First-principles data

Ag$_{3}$CrTe$_{4}$ (P$\bar{4}$3m, No. 215) | GGA-PBEsol | formation energy from the elements 0.05 eV/atom
Mg$_{2}$PtSi$_{2}$ (P4/mbm, No. 127) | LDA (remark: doubtful: it includes the strain energy of another functional's geometry) | formation energy from the elements -0.50 eV/atom